{"formula": "bare Co(0001) slab", "case": "inhibitor layer of (dimethylamino)trimethylsilane (bound by SiMe3(NMe2) → SiC5H14N* + ½ H2), 0.7 molecules per nm² in a 1.47 nm² surface cell", "xc": "r²SCAN+rVV10", "mean length of the C-Co bonds to the surface [Å]": 2.20, "mean length of the N-Co bonds to the surface [Å]": 2.07, "mean Bader charge of a molecule's largest adsorbed fragment [e]": -0.28, "change in the cell's dipole moment from the uninhibited surface (positive if its positive end points outward) [e Å]": 0.91}